Task: estimate the r²SCAN result for barium hafnium phosphide (BaHfP2) (space group R-3m, rhombohedral) (external pressure of 1.5 GPa).
Answer: density of electronic states g(E) within roughly 0.2 eV on either side of the Fermi level 0.140 states/eV per atom